compound  symmetry  system  method  specific surface energy [J/m^2]
Ag2HgSiSe2S2  C2  (110) surface  DFT (r2SCAN)  0.30
titanium diantimonide  Pnma, orthorhombic  (101) surface  r2SCAN+rVV10  0.89